| formula | space group | case | functional | remark | result |
|---|---|---|---|---|---|
| cubic Al | Fm3̄m | randomly distributed Ge_Al substitutional defects, 25.0 per 100 lattice sites, atoms at rest, averaged over directions | PBEsol + Kubo-Greenwood | - | residual electrical resistivity 11.2 μΩ-cm; residual resistivity per unit defect concentration 0.45 μΩ cm per % of sites |
| cubic RhAl | Pm3̄m | randomly distributed Ni_Rh substitutional defects, 2.8 per 100 lattice sites, or 6% of the Rh sites, atoms at rest, averaged over directions | PBEsol + Kubo-Greenwood | the extrapolation to zero broadening is over 20% unsure | residual electrical resistivity 13.0 μΩ-cm; residual resistivity per unit defect concentration 4.6 μΩ cm per % of sites |
| amorphous Mo54Si36N10 | - | melt-quenched, atoms at rest | LDA + Kubo-Greenwood on PBEsol geometries | the same calculation in r2SCAN missed its lab check on glasses; quenched so fast that a real film may be bonded otherwise; a learned potential made the glass | residual electrical resistivity 175 μΩ-cm |
| orthorhombic TiSi₂ | Cmcm | O atoms randomly occupying interstitial sites, 6.1 per 100 lattice sites, begun on the site that a later DFT search found, atoms at rest, averaged over directions | r2SCAN + Kubo-Greenwood on PBEsol geometries | not checked against measurements | residual electrical resistivity 126 μΩ-cm; residual resistivity per unit defect concentration 21 μΩ cm per % of sites |
| cubic Rh | Fm3̄m | randomly distributed Zn_Rh substitutional defects, 12.0 per 100 lattice sites, atoms at rest, averaged over directions | r2SCAN + Kubo-Greenwood on PBEsol geometries | - | residual electrical resistivity 37.4 μΩ-cm; residual resistivity per unit defect concentration 3.1 μΩ cm per % of sites |
| Co₆₅Mo₃₅ (amorphous) | - | melt-quenched, begun with parallel moments, atoms at rest, two spin channels in parallel | r2SCAN + Kubo-Greenwood on PBEsol geometries | the same calculation in PBEsol missed its lab check on glasses; spin mixing could raise it; this functional tends to overestimate metals' moments; a learned potential made the glass | residual electrical resistivity 129 μΩ-cm |
| Ta₄₈Si₁₂C₄₀ (amorphous) | - | melt-quenched, atoms at rest | LDA + Kubo-Greenwood on PBEsol geometries | the same calculation in r2SCAN missed its lab check on glasses; some light atoms bonded to each other; a learned potential made the glass | residual electrical resistivity 204 μΩ-cm |
| Ru₃₆W₅₄N₁₀ (amorphous) | - | melt-quenched, atoms at rest | LDA + Kubo-Greenwood on PBEsol geometries | the same calculation in r2SCAN missed its lab check on glasses; a learned potential made the glass | residual electrical resistivity 129 μΩ-cm |